Calculated properties

ordered PbTe0.5S0.5 (P4/mmm, No. 123) by HSE06 (remark: doubtful: it includes the strain energy of another functional's geometry) → PbS–PbTe mixing energy (Fm-3m endmembers as reference) 91.89 meV/atom
Pb4TeS3 (Pm-3m) by PET-OMat-S (machine-learned potential) (remark: doubtful: the cell and its end members may not have kept one structure) → PbS–PbTe mixing energy (Fm-3m endmembers as reference) 65.85 meV/atom